First-principles data

Crystal, Symmetry, System, Method, Calculated band gap [eV]
In2AlPN4, "Pm, #6", in the In2AlBN4 lattice, DFT-PBEsol, 0.0
Pd8Ge2Bi, "C2/m, #12", -, DFT-HSE06, 0.0
Zr2TiSe3Te3, "P3m1, #156", -, rev-vdW-DF2, 0.0
Mg2Al2MnS6, "C2/m, #12", -, RS-DDH, 2.4
Pd2Ge, "P4/nmm, #129", +1.2% biaxial strain parallel to (001), DFT-r2SCAN, 0.0
CaPb2Te3, P-3m1, -, N12-SX, 1.7
NaLi2CrO4, "I-42m, #121", under an applied pressure of 2.5 GPa, TASK, 0.0
C6H18AlCl3N2, "Pnma, #62", -1% strain applied along the [100] axis, optB88-vdW, 6.3
Sb2AsS2, C2/m, +1.5% biaxial strain in the (001) plane, HSEsol, 0.5
Ga2TeS, "P-6m2, #187", ordered P3m1 structure with 0% unlike-atom pairs, DFT-r2SCAN, 0.9
V6RuCo, "Pm-3, #200", -, DFT-r2SCAN, 0.0
Ba2FeMoO6, "P4/mmm, #123", -, PBEsol+SOC, 0.0
IrPb2, "Fm-3m, #225", -, DFT-HSE06, 0.0
CoPd4Ni2Ag, "P4mm, #99", -, DFT-HSE06, 0.0
Na3Mn2BiO6, "C2, #5", -, DD-r²SCANH, 2.6
BeZn3SeTe3, "Amm2, #38", -, HSE12s, 2.3